Simulation summary

| formula | space group | system | theory | lowest zone-center optical phonon frequency (negative if imaginary) [cm-1] |
|---|---|---|---|---|
| rutile HfO2 | P42/mnm | - | WC | 94.69 |
| hexagonal zinc selenide | - | ε_biax = +0.75% in the (0001) plane | GGA-PBEsol | 53.30 |
| BaAg2O2 | P-3m1 | - | SevenNet-l3i5 (machine-learned potential) | 38.94 |
| Ga2TeSe | #160 | ε_biax = -1.5% in the (0001) plane | r²SCAN+rVV10 | 52.85 |
| In2WO6 | P42/mnm | +2% biaxial strain in the (001) plane | PET-MAD-S 1.6 (machine-learned potential) | 64.12 |
| wurtzite beryllium oxide | - | +2.4% biaxial strain parallel to (10-10), zero out-of-plane strain | Tersoff (force field) | 394.9 |
| tetragonal platinum(II) sulfide | - | - | GGA-PBE | 104.3 |
| Sr2PdO3 | Immm | -0.75% biaxial strain in the (100) plane | r²SCAN | -106.6 |